Computed values

## Al5N3O3 (Pmm2)
r2SCAN results
lattice constant a: 3.057 angstrom
cell length b: 9.286 angstrom
c-axis lattice parameter: 4.367 angstrom
mass per unit volume: 3.014 g/cc
mean nearest-neighbour distance: 1.792 angstrom

## Li2InScSSe3 (P1), on the lattice of Li2InAlSSe3
HSE06 results
remark: doubtful
reciprocal of the direction-averaged inverse hole effective mass: 0.933 mₑ

## Cu7Cd (Fm-3m)
GFN1-xTB (tight binding) results
volume: 14.5 Å³ per atom

## Ba6Pt5O15 (R32)
SevenNet-0 (machine-learned potential) results
remark: without LO-TO splitting
highest Γ-point phonon frequency: 573 cm⁻¹

## Sn7S2Se2Te3 (R-3m), +1.2% biaxial strain in the (0001) plane
PBEsol results
volume: 27.7 Å³ per atom

## GeH2ClI (Pna21), at 8 GPa
rVV10 results
volume: 17.1 Å³ per atom

## Ca4ZnO5 (I4)
MACE-MPA-0 (machine-learned potential) results
isotropic shear modulus μ (Hill approximation): 61.62 GPa
Young's modulus E in the Hill approximation: 153.8 GPa
single-crystal elastic constant C11: 188.9 GPa
single-crystal elastic constant C12: 79.31 GPa
single-crystal elastic constant C13: 57.17 GPa
single-crystal elastic constant C33: 158.3 GPa

## Ca3Hg2AsP3 (Cm)
PET-OMAD-S (machine-learned potential) results
formation energy per atom: -0.74 eV atom⁻¹

## ZrNb2CrC4 (R3m)
r2SCAN results
lattice constant a: 3.188 angstrom
c-axis lattice parameter: 30.39 angstrom
mass per unit volume: 7.023 g/cc
mean nearest-neighbour distance: 2.208 angstrom

## CH6BF4N3 (R3m), at 2 GPa
mTASK results
remark: doubtful
reciprocal of the direction-averaged inverse hole effective mass: 4.410 mₑ

## Mo2CrRuN4 (P-3m1), P-3m1 ordering, 9% unlike pairs
r2SCAN results
calculated energy band gap: 0.00 eV

## MgSc2HfN4 (P2/m)
PET-MAD-S 1.6 (machine-learned potential) results
bulk modulus: 197 GPa